First-principles data

| Formula | Symmetry | System | Functional | Remark | Work function [eV] | expt. |
|---|---|---|---|---|---|---|
| orthorhombic PtSi | - | (010) facet, 5.4 Å film | DFT (LDA) | - | 5.05 | PtSi (Pnma): work function 5.4 eV (300 K) |
| tetragonal Fe<sub>2</sub>SrAs<sub>2</sub> | I4/mmm | (101) facet, 7.4 Å film | DFT-PBE | doubtful | 3.40 | - |
| B20 CoSi | - | (001) facet, 4.4 Å film | WC | - | 4.56 | CoSi (P213): work function 4.87 eV (polycrystal) |
| monoclinic ZnPtZr<sub>4</sub> | C2/m | (100) facet, 10.9 Å film | DFT (LDA) | - | 3.26 | - |
| monoclinic SnTaTe<sub>4</sub> | P2/m | isolated sheet, 1 layer | vdW-DF-cx | - | 5.06 | - |
| Pt3In2 | P63/mmc | (0001) surface, 13.7 Å film | DFT-r2SCAN | - | 4.76 | - |
| hexagonal ZrHf<sub>2</sub>Lu | P-6m2 | (11-20) facet, 8.1 Å film | DFT-PBE | - | 3.05 | - |
| AgCo | - | (11-20) surface slab, about 8 Å thick | RPBE | - | 4.00 | - |